First-principles data

Cr7Ga3 (C2/m)
functional: DFT (PBEsol)
remark: doubtful
electronic DOS in a window of about ±0.2 eV centered on the Fermi energy: 0.542 states/eV per atom
spin polarization ratio near the Fermi energy: -13.51 %
maximum local spin moment: 1.833 Bohr magnetons